Formula  Space group  System  Method  Remark  Result
alpha-gallium nitride  -  defect pair of an interstitial beryllium atom and a cadmium substitutional on gallium, charge +1, C1 but nearly Cs symmetry, local vibrational mode: the 2nd highest of 7  r2SCAN  -  share of the mode's kinetic energy (on the defect's Be) 0.56; share of the mode's kinetic energy (on an N 1.67 Å from the defect's Be) 0.14; share of the mode's kinetic energy (on an N 1.68 Å from the defect's Be) 0.13; angle of the motion from the c axis (for the defect's Be) 90 degrees
zinc-blende indium phosphide  -  defect pair of antisite phosphorus on the indium sublattice and a magnesium substitutional on indium, charge +1, Cs symmetry, local vibrational mode: the 11th highest of 12 found about its light atoms, in a phonon gap  r2SCAN  further local modes may be missing  share of the mode's kinetic energy (on the defect's P) 0.23; share of the mode's kinetic energy (on a P 2.27 Å from the defect's P, the highest in share of 3 such) 0.17; share of the mode's kinetic energy (on a P 2.27 Å from the defect's P, the 2nd highest in share of 3 such) 0.15; share of the mode's kinetic energy (on a P 2.27 Å from the defect's P, the 3rd highest in share of 3 such) 0.07; share of the mode's kinetic energy (on a P 2.23 Å from the defect's P) 0.05; share of the mode's kinetic energy (on the defect's Mg) 0.02
ordered Hf₀.₅Zr₀.₅O₂  Pc  defect pair of an interstitial hydrogen atom and an interstitial hydrogen atom, polar orthorhombic phase, Hf and Zr in alternate (001) planes, charge -2, C1 symmetry, local vibrational mode: the 5th highest of 6, shared by the defect's H and H  r2SCAN  -  share of the mode's kinetic energy (on the defect's H with the longer distance to its nearest Zr) 0.70; share of the mode's kinetic energy (on the defect's H with the shorter distance to its nearest Zr) 0.26
4H-SiC  P63mc  Si on C's site next to Si on C's site, 4H polytype, charge +1, Cs symmetry, local vibrational mode: the 3rd highest of 3, in a phonon gap  r2SCAN  -  share of the mode's kinetic energy (on a nearby Si, the highest in share of 3 such) 0.24; share of the mode's kinetic energy (on the defect's Si) 0.18; share of the mode's kinetic energy (on a nearby Si, the 2nd highest in share of 3 such) 0.10; share of the mode's kinetic energy (on a nearby Si, the 3rd highest in share of 3 such) 0.07; share of the mode's kinetic energy (on a Si 2.17 Å from the defect's Si) 0.07; share of the mode's kinetic energy (on a Si 2.16 Å from the defect's Si, the higher in share of 2 such) 0.06